With rVV10, we obtain for VHfS2Se2 in P-3m1 (same cell size and shape as HfTaS2Se2) a stiffness matrix element C13 of 7.94 GPa, a stiffness matrix element C33 of 31.92 GPa, a stiffness matrix element C44 of 8.83 GPa, a maximum site-projected spin moment of 1.204 μ_B and a Poisson's ratio (Voigt–Reuss–Hill average) of 0.240. With HSE06 hybrid DFT, we obtain for ScCsS2 in P63/mmc (at 2 GPa) a relative volume variation of -3.677 %. With HSEsol, we obtain for zirconium molybdate in P-3m1 a calculated electronic band gap of 4.5 eV. Calculations on CuRh5Fe2 in I4/mmm with r2SCAN meta-GGA yield a ρ of 10.79 g/cm³, a ⟨dNN⟩ of 2.642 Å, a lattice parameter a of 5.380 Å, a length of lattice vector c of 7.332 Å and a mean bond length between the Cu site and its 12 nearest neighbours of 2.658 Å.